Simulation summary

Q: What does r2SCAN+rVV10 give for the etch step HCl(g) → Cl (on 4 Ni) + H (on 2 Ni) (HCl breaking its H-Cl bond) on pristine Ni(100) surface (0.96 nm^2 surface supercell) (remark: not checked against measurements)?
A: The E(product) − E(separated reactants) is -2.57 eV.